Calculated properties

formula	symmetry	theory	result
HgK₂F₆	P3̄m1	r²SCAN	sizes of spin moments (with spin-orbit coupling, Hg) 0.57 μB; sizes of spin moments (with spin-orbit coupling, F) 0.23 μB
Sn₃Hf₅S	P6₃/mcm	r²SCAN	interband ε2 (0.5 eV) 53; interband ε2 (0.75 eV) 47; interband ε2 (1 eV) 30; interband ε2 (1.25 eV) 21; interband ε2 (1.5 eV) 20; interband ε2 (2 eV) 21
InPt₂Sc	P4/mmm	r²SCAN	resistivity times mean free path along worst axis 88.5 ×10⁻¹⁶ Ω m²
CrB-type NiPr	-	r²SCAN	resistivity times mean free path along worst axis 23.1 ×10⁻¹⁶ Ω m²
PuAc₃Cs₃S₈	R3̄m	r²SCAN+rVV10	sizes of spin moments (with spin-orbit coupling, Pu) 3.82 μB; net spin moment (with spin-orbit coupling) 3.85 μB per formula unit
Sn₂AuPdCa	P4/nmm	r²SCAN	nearest neighbours (Pd–Sn) 2.59 Å; nearest neighbours (Au–Sn) 2.76 Å; nearest neighbours (Ca–Sn) 3.42 Å
CuPt₃Ba₈	R3̄m	r²SCAN+rVV10	mean Bader basin volume (Ba) 45.9 Å³; mean Bader basin volume (Pt) 43.8 Å³; mean Bader basin volume (Cu) 41.5 Å³
LuKPo₂	R3̄m	r²SCAN+rVV10	volume 36.1 Å³ per atom